Pb2AlNbO6 [No. 225] by HSE06+BSE -> refractive index at 589 nm with excitons 2.735
PbHOBr [No. 186] by HSE06+BSE -> refractive index at 589 nm with excitons 2.519
Ruddlesden-Popper Ba2SnO4 [I4/mmm] by HSE06+BSE -> refractive index at 589 nm with excitons 2.138
CaMgS2 [P4/mmm] by HSE06+BSE -> refractive index at 589 nm with excitons 2.550
Mg6Se5S [No. 189] by HSE06+BSE -> refractive index at 589 nm with excitons 2.746
GaAl4N5 [I4/m], +1.5% uniaxial strain along [001] by G0W0+BSE -> refractive index at 589 nm with excitons 2.338
ScGaAl2N4 [Pm], at 16 GPa by HSE06+BSE -> refractive index at 589 nm with excitons 2.366
monocalcium aluminate [No. 11], -2.4% strain applied along the [100] axis by HSE06+BSE -> refractive index at 589 nm with excitons 1.833; vs expt.: unstrained CaAl2O4 (P21/c): refractive index 1.643 (at 589 nm)